Calculated properties

At the r2SCAN level, Ba2CaTi3F18 (barium calcium titanium fluoride) in Immm shows an energy of mixing from BaTiF6 and CaTiF6 in the Fm-3m structure of 12.70 meV/atom.